ScSbTe3 [R3m] was studied in HSE06+D3, where its theoretical min. direct gap equals 0.76 eV, its bandgap calculated with spin–orbit coupling (SOC) equals 0.13 eV, its crystal density equals 6.31 g/cm³ and its energy above the lowest-energy combination of other phases equals 13 meV/atom.
Cs2GeI2Cl4 [I4/mmm] was studied in DFT-HSE06, where its theoretical min. direct gap equals 1.79 eV.
Within DFT-HSE06, KNbO8P2 [P2_1/c] is found to have a theoretical min. direct gap of 5.19 eV.
Within DFT-HSE06, Zn2SrAs2 [P-3m1] is found to have a theoretical min. direct gap of 1.14 eV and a bandgap calculated with spin–orbit coupling (SOC) of 1.03 eV.
Cs2Te3 [Cmc2_1] was studied in DFT-HSE06, where its theoretical min. direct gap equals 1.26 eV.
Li2HfO3 [C2/c] was studied in DFT-HSE06, where its theoretical min. direct gap equals 6.10 eV.
Sn2CaO5 [Pbam] was studied in DFT-r2SCAN, where its theoretical min. direct gap equals 3.09 eV.
Within DFT-HSE06, BaSr4O5 [C2/m] is found to have a theoretical min. direct gap of 4.44 eV.
Within DFT-HSE06, La2SiO5 (lanthanum oxyorthosilicate) [P2_1/c] is found to have a theoretical min. direct gap of 6.27 eV, a bandgap calculated with spin–orbit coupling (SOC) of 6.20 eV, a crystal density of 5.45 g/cm³ and an energy above the lowest-energy combination of other phases of -35 meV/atom. As measured, it has an optical gap of 4.94 eV (undoped, indirect Tauc plot, diffuse reflectance).
Within DFT-HSE06, LiNbO3-type magnesium titanate is found to have a theoretical min. direct gap of 5.32 eV. When MgTiO3 (R-3) is measured, the band gap is 3.7 eV (298 K).
Al3GaP4 [P-43m] was studied in DFT-r2SCAN, where its theoretical min. direct gap equals 1.94 eV.
Cd5Se4S [P3m1] was studied in DFT-HSE06, where its theoretical min. direct gap equals 1.55 eV.